Within LAK ΔSCF on r2SCAN geometries, an O atom (of a hydroxyl; neighbours In at 2.16 Å (which has 6 O), In at 2.22 Å (5 O), Zn at 2.28 Å (5 O); H at 0.964 Å; 0.96 Å from the defect) at interstitial H (charge +1; as a hydroxyl; nearest metals In at 2.7 Å, In at 2.8 Å, Zn at 2.8 Å, Zn at 2.8 Å and Ga at 3.1 Å) in a-InGaZnO (In:Ga:Zn = 2:1:3) (remark: a learned potential made the glass; includes a lasting rearrangement of the glass; without the cell's charged background, about 0.2 eV higher per unit of positive charge) is found to have an O 1s chemical shift in binding energy, referenced to the average of all O sites in the defect-free film of 1.41 eV. An O atom (bonded to S) of intact adsorbed SO2 on H/Ru(0001) (1 ML, fcc hollow) (coverage 0.99 × 10¹⁴ cm⁻²) was studied in RPBE ΔSCF on r2SCAN+rVV10 geometries (remark: not checked against measurements; a bond of the surface opens), where its O 1s binding energy shift relative to O bonded to S in gas-phase SO2 (work function of the adsorbate-free surface added) equals -4.82 eV. Within r2SCAN ΔSCF, an O atom (neighbours Ga at 1.85 Å (which has 4 O), Ga at 1.98 Å (5 O), In at 2.25 Å (5 O); 2.39 Å from the defect) at an O vacancy (charge +2; the missing O was bonded to 2 Ga and 1 Zn; nearest metals Zn at 2.1 Å, Ga at 2.4 Å, Zn at 2.9 Å, Ga at 2.9 Å and In at 3.1 Å) in amorphous InGaZnO4 (a-InGaZnO4) (remark: not checked against measurements; a learned potential made the glass; without the cell's charged background, about 0.2 eV higher per unit of positive charge) is found to have an O 1s chemical shift in binding energy, referenced to the average of all O sites in the defect-free film of 0.12 eV. Within HSE06 ΔSCF, an O atom (bonded to 1 W at 1.81 Å and 1 Zn at 1.98 Å with an angle of 145°; bonded to the added W; 1.4 Å into the amorphous InGaZn4O7 from the interface) at W on Zn's site with added H (charge +5; 1.9 Å into the amorphous InGaZn4O7 from the interface) in a stack of amorphous Al2O3 on amorphous InGaZn4O7 (remark: atoms' shifts narrowly missed their lab check; one small model of the interface; includes a wider rearrangement of the stack; an unsure alignment) is found to have an O 1s core-level shift with respect to the mean binding energy in the interior of a-InGaZn4O7 without the defect of 1.24 eV. Within PBEsol ΔSCF on r2SCAN+rVV10 geometries, an O atom (in C5H7O2; bonded to C, and to Zr of the surface; accepting an H bond from O) of reacted acetylacetone (enol) (split into C5H7O2 (on Zr) and H (on O)) on bare (001) surface of monoclinic ZrO2 (coverage 0.93 × 10¹⁴ cm⁻²) (remark: not checked against measurements; the surface is metastable, as it has a lower form; other products may be lower) is found to have a core-level shift (CLS) of O 1s with respect to O bound to C in the free acetylacetone molecule of 0.49 eV. Within PBEsol ΔSCF on r2SCAN geometries, N_{O}–Si_{Hf} in HfSiO4 (I41/amd, No. 141) (charge +1, atom: O with 1 N at 1.52 Å, 1 Si at 1.70 Å and 1 Hf at 2.29 Å, 1.5 Å from the defect) (remark: such values missed their lab check) is found to have an O 1s binding energy shift with respect to the pristine bulk of 2.17 eV. Within HSE06 ΔSCF on r2SCAN geometries, Al_{Hf}–W_{Hf} in monoclinic HfO2 (charge +1, atom: O with 1 W at 1.90 Å, 2 Hf at 2.14 to 2.20 Å and 1 O at 2.42 Å, 1.9 Å from the defect) (remark: such values missed their lab check) is found to have a ΔEB(O 1s) relative to the same site in the perfect lattice of 0.39 eV and an O 1s BE shift referenced to the mean over O sites in the pristine host of 0.65 eV. Within HSE06 ΔSCF on r2SCAN geometries, an O atom (neighbours Ga at 1.90 Å (which has 4 O), Ga at 1.98 Å (4 O), Ga at 2.01 Å (4 O); 1.87 Å from the defect) at an O vacancy (charge +2; the missing O was bonded to 3 Ga; nearest metals Ga at 1.8 Å, Ga at 1.9 Å, Ga at 3.3 Å, Ga at 3.5 Å and Ga at 3.6 Å) in amorphous InGaO_x (In/Ga = 1/5) (remark: not checked against measurements; a learned potential made the glass; includes a lasting rearrangement of the glass; without the cell's charged background, about 0.2 eV higher per unit of positive charge) is found to have an O 1s chemical shift in binding energy, referenced to the average of all O sites in the defect-free film of 0.93 eV.